Calculated properties

1. a-Al3O3N, one He atom: r²SCAN+rVV10 (remark: not checked against measurements; a learned potential made the glass) barrier to permeation (highest point of the easiest path through the glass, relative to the free gas, median over 5 cells) 1.88 eV, barrier to permeation with zero-point energy (highest point of the easiest path through the glass, relative to the free gas, median over 5 cells) 1.97 eV, barrier to diffusion (highest point of the easiest path through the glass, relative to the lowest site, median over 5 cells) 1.59 eV, barrier to diffusion with zero-point energy (highest point of the easiest path through the glass, relative to the lowest site, median over 5 cells) 1.62 eV